[DFT (PBEsol)] monoclinic CdHg4Mg3Se8 (#5): mean distance from Mg to its 4 nearest neighbours = 2.623 Å, mean distance from Cd to its 4 nearest neighbours = 2.665 Å
[DFT (PBEsol)] monoclinic CdMg2S4Zn (#8): mean distance from Mg to its 4 nearest neighbours = 2.441 Å
[DFT (r2SCAN)] triclinic Ge3MgO12Zn5 (#1): mean distance from Mg to its 4 nearest neighbours = 1.947 Å
[DFT (r2SCAN)] triclinic Cd4Mg3O8Zn (#1): mean distance from Mg to its 4 nearest neighbours = 1.974 Å
[hybrid DFT (HSE06)] Cd2MgS3 (Cc): mean distance from Mg to its 4 nearest neighbours = 2.451 Å
[DFT (r2SCAN)] monoclinic CdHgMgS4Zn (#5): mean distance from Mg to its 4 nearest neighbours = 2.454 Å
[DFT (r2SCAN)] orthorhombic Cd2Mg2SeTe3 (#38): mean distance from Mg to its 4 nearest neighbours = 2.742 Å